{"formula": "La3IrNi2Pb3", "sg": "P-62m", "case": "-0.75% biaxial strain in the (0001) plane", "xc": "BLYP", "calculated band gap [eV]": 0.00}
{"formula": "KrF3", "sg": "P21/c, #14", "case": "under 1 GPa pressure", "xc": "PET-MAD-S 1.6+D3(BJ) (machine-learned potential)", "remark": "without LO-TO splitting", "top optical phonon [cm-1]": 606}
{"formula": "CsVAs2O7", "sg": "C2, #5", "xc": "vdW-DF-cx", "net moment [μB/atom]": 0.18}
{"formula": "SbNS2F6", "sg": "C2/m", "case": "at 1 GPa", "xc": "HSE06+D3", "volume [Å³/atom]": 16.5}
{"formula": "LuIn2Ga2N5", "sg": "Immm", "xc": "SevenNet-0 (machine-learned potential)", "lowest optical phonon at the zone centre (negative if imaginary) [cm⁻¹]": -245.8}
{"formula": "Li4RuO4", "sg": "I4/m", "xc": "SevenNet-l3i5 (machine-learned potential)", "elastic constant C44 [GPa]": 25.46, "Poisson's ratio (Hill average)": 0.320, "longitudinal speed of sound in a polycrystal [km/s]": 5.601, "transverse speed of sound in a polycrystal [km/s]": 2.885, "elastic Debye temperature [K]": 435.4}
{"formula": "CoZr4N5", "sg": "I4/m", "case": "spins alternating (001) planes", "xc": "HSE06 hybrid DFT", "density of states within about 0.4 eV of the Fermi level [states/eV per atom]": 0.178, "largest spin moment on one atom [μB]": 2.150}
{"formula": "CuHg2GaSe3S", "sg": "Cm", "case": "Cm order with 50% unlike pairs", "xc": "r2SCAN meta-GGA", "energy of formation [eV/atom]": -0.41}
{"formula": "platinum silicide Pt5Si", "sg": "P-62m, #189", "xc": "vdW-DF-C09", "calculated band gap [eV]": 0.00}
{"formula": "Th2NAsO", "sg": "P2/m", "xc": "HISS", "calculated band gap [eV]": 1.43}
{"formula": "barium aluminum zirconium oxide BaAl2ZrO6", "sg": "R-3, #148", "xc": "HSE06 hybrid DFT", "onset of strong absorption (10 per μm) [eV]": 6.478, "reflectance at 589 nm [%]": 7.674, "refractive index at 589 nm": 1.766, "extinction coefficient at 589 nm": 0.000, "refractive index at 193 nm": 2.231, "extinction coefficient at 193 nm": 0.125}
{"formula": "manganese zinc carbide Mn2ZnC", "sg": "R-3m, #166", "xc": "PET-OMat-S (machine-learned potential)", "bulk modulus [GPa]": 151}
{"formula": "ZrTe2 (zirconium ditelluride)", "sg": "R-3m, #166", "xc": "DFT-LDA", "density of states within about 0.2 eV of the Fermi level [states/eV per atom]": 0.309, "mean Fermi velocity [10⁵ m/s]": 4.588}
{"formula": "Ta2WS2Se4", "sg": "P3m1, #156", "xc": "rev-vdW-DF2", "volume [Å³/atom]": 21.3}
{"formula": "MnCo3Fe2Ni2", "sg": "P-4m2", "case": "on the lattice of MnCo3Pt2Ni2", "xc": "DFT-LDA", "net moment [μB/atom]": 1.62}
{"formula": "lead tin zirconium oxide Pb2SnZr3O9", "sg": "Cmmm, #65", "xc": "WC", "calculated smallest direct gap [eV]": 2.077}
{"formula": "K2NbVS4", "sg": "P-6m2", "xc": "DFT (PBEsol)", "volume [Å³/atom]": 18.8}
{"formula": "TiWCo5Pt intermetallic", "sg": "Pmm2, #25", "xc": "vdW-DF-cx", "energy of formation [eV/atom]": -0.30}
{"formula": "Ca4BiTe2Br", "sg": "P2", "xc": "vdW-DF-cx", "calculated band gap [eV]": 1.20}
{"formula": "C6F4Br2", "sg": "P21/c", "xc": "optB88-vdW", "hole mass (harmonic mean over directions) [m_e]": 2.430}
{"formula": "chromium iron boride CrFeB4", "sg": "P6/mmm, #191", "xc": "DFT (PBEsol)", "calculated band gap [eV]": 0.00}
{"formula": "Zr4NO", "sg": "I41md, #109", "case": "uniaxially strained by -1% along [001]", "xc": "DFT-LDA", "remark": "doubtful: the average over energy may be far from the value at the Fermi level itself, and can even change the other way", "density of states within about 0.4 eV of the Fermi level [states/eV per atom]": 0.510}
{"formula": "ZnAl2Se4 (zinc aluminum selenide)", "sg": "R-3m, #166", "xc": "r²SCAN+rVV10", "hole mass (harmonic mean over directions) [m_e]": 0.682}
{"formula": "zirconium osmium silicide Zr2OsSi2", "sg": "C2/m, #12", "xc": "MACE-MPA-0 (machine-learned potential)", "volume [Å³/atom]": 17.1}
{"formula": "LiNbO3-type ZnSnO3", "sg": "R3c", "case": "+1.5% biaxial strain in the (11-20) plane, other dimensions held", "xc": "HSE06 hybrid DFT", "mean distance to the nearest neighbour [Å]": 2.026, "shortest distance from O to its first shell of neighbours [Å]": 2.015, "longest distance from O to its first shell of neighbours [Å]": 2.384}
{"formula": "RuCo2NiRhAl5", "sg": "Amm2, #38", "xc": "r2SCAN meta-GGA", "energy of formation [eV/atom]": -0.74}
{"formula": "CdIrLi2", "sg": "I4/mmm", "xc": "SG4", "volume [Å³/atom]": 14.4}
{"formula": "La2PdPtGe2N2", "sg": "P-4m2, #115", "case": "uniaxially strained by +1.6% along [110]", "xc": "r2SCAN meta-GGA", "volume [Å³/atom]": 17.7}
{"formula": "lanthanum manganese iridium arsenide La2MnIr4As3", "sg": "P-4m2, #115", "xc": "r2SCAN meta-GGA", "remark": "not the ground state", "density of states within about 0.2 eV of the Fermi level [states/eV per atom]": 0.417, "spin polarisation near the Fermi level [%]": -22.54, "largest spin moment on one atom [μB]": 3.717}
{"formula": "CdZnSSe", "sg": "Pmm2, #25", "xc": "DFT (PBEsol)", "energy of formation [eV/atom]": -0.65}
{"formula": "lithium scandium tin oxide LiScSn2O6", "sg": "R3, #146", "xc": "evGW@r²SCAN", "calculated smallest direct gap [eV]": 5.263}
{"formula": "PNbO4", "sg": "C2/c, #15", "xc": "TASK", "hole mass (harmonic mean over directions) [m_e]": 2.543, "median energy of the optical transitions [eV]": 7.400}